Calculated properties

1. ScAsO3 in #62: r2SCAN meta-GGA ε_∞ 4.91, wavenumber of the lowest optical phonon at the Γ point 100 cm⁻¹, ω_max(Γ) with LO–TO splitting 763 cm⁻¹, mean wavenumber of the polar vibrational modes 249 cm⁻¹